Calculations on an O atom (of a hydroxyl; neighbours In at 2.16 Å (which has 6 O), In at 2.25 Å (6 O), Zn at 2.26 Å (5 O), Zn at 2.45 Å (5 O); H at 0.969 Å; 0.97 Å from the defect) at interstitial H (charge +1; as a hydroxyl; nearest metals In at 2.5 Å, Zn at 2.5 Å, Zn at 2.7 Å, Zn at 2.7 Å and In at 2.7 Å) in InGaZnO₄ quenched into the amorphous state at 270 K ps⁻¹ (1 eV line broadening, absolute energy scale set by the measured peak of ZnO) with r2SCAN with a full core hole (remark: not checked against measurements; a learned potential made the glass) yield a peak cross-section of the O K-edge absorption (1st of 2 peaks) of 1.41 Mb and a peak cross-section of the O K-edge absorption (2nd of 2 peaks) of 0.88 Mb.
Calculations on an O atom (neighbours Ga at 1.87 Å (which has 4 O), Ga at 1.89 Å (5 O), Ga at 1.99 Å (5 O)) in amorphous indium-gallium oxide (1:5 In:Ga) (defect-free quenched configuration #5, spectral broadening 1 eV, measured ZnO peak used as the energy calibration standard) with LAK with a full core hole on r2SCAN geometries (remark: not checked against measurements; a learned potential made the glass) yield a peak cross-section of the O K-edge absorption (1st of 3 peaks) of 1.33 Mb, a peak cross-section of the O K-edge absorption (2nd of 3 peaks) of 0.82 Mb and a peak cross-section of the O K-edge absorption (3rd of 3 peaks) of 0.53 Mb.